Calculated properties

[HSEsol] Co2Ag3Al3 (P4/mmm, No. 123), under 5 GPa: calculated band gap = 0.00 eV
[RPA@PBEsol] delta-Al3Ni2 (remark: doubtful: it includes the strain energy of another functional's geometry): formation energy = -0.58 eV per atom [measured: formation enthalpy = -67.5 kcal/mol (298 K)]